Cs$_{2}$ZrTe$_{3}$O$_{12}$ in P4$_{3}$32, cubic was studied in r2SCAN, where its shear modulus equals 84 GPa and its Young's modulus equals 204 GPa.
Within r2SCAN+rVV10, gadolinium iodide in R$\bar{3}$, rhombohedral is found to have a shear modulus of 7 GPa and a Young's modulus of 17 GPa.
Within r2SCAN+rVV10, PdSe$_{2}$O$_{5}$ in C2/c, monoclinic is found to have a shear modulus of 18 GPa and a Young's modulus of 45 GPa.
Within r2SCAN, Mg4Co7P6 in Im-3m is found to have a shear modulus of 115 GPa and a Young's modulus of 280 GPa.
Au$_{2}$InAl$_{2}$Sn in P4/nmm, tetragonal was studied in r2SCAN, where its shear modulus equals 30 GPa and its Young's modulus equals 81 GPa.
Ti$_{5}$Au$_{4}$ in C2/m, monoclinic was studied in r2SCAN, where its shear modulus equals 41 GPa and its Young's modulus equals 113 GPa.
Within PBEsol, La5RhTe4 in P4/nmm is found to have a shear modulus of 25 GPa and a Young's modulus of 66 GPa.
Within r2SCAN+rVV10, Ni$_{4}$GaGeSi$_{2}$ in Pm, monoclinic is found to have a shear modulus of 74 GPa and a Young's modulus of 193 GPa.
Within PBEsol, LaNi$_{4}$ in R$\bar{3}$m, rhombohedral is found to have a shear modulus of 47 GPa and a Young's modulus of 125 GPa.
Measurements on SiC (α, P63mc) find a shear modulus of 177 GPa (ceramic, sintered) and a Young's modulus of 410 GPa (ceramic, sintered). 9R-silicon carbide was studied in r2SCAN, where its shear modulus equals 202 GPa and its Young's modulus equals 467 GPa.
V3Mn4Al in Pmmm was studied in r2SCAN, where its shear modulus equals 84 GPa and its Young's modulus equals 196 GPa.
CsBiWO$_{6}$ in Pnma, orthorhombic was studied in r2SCAN, where its shear modulus equals 63 GPa and its Young's modulus equals 154 GPa.
Y$_{5}$Ru$_{3}$ in I4/mcm, tetragonal was studied in r2SCAN, where its shear modulus equals 17 GPa and its Young's modulus equals 48 GPa.
Within r2SCAN, YAu4 in I4/m is found to have a shear modulus of 28 GPa and a Young's modulus of 77 GPa.
KGdZn$_{6}$Ni$_{12}$O$_{32}$ in Cm, monoclinic was studied in r2SCAN+U, where its shear modulus equals 48 GPa and its Young's modulus equals 131 GPa.
OsRh15Ge8 in Pm was studied in LDA, where its shear modulus equals 89 GPa and its Young's modulus equals 240 GPa.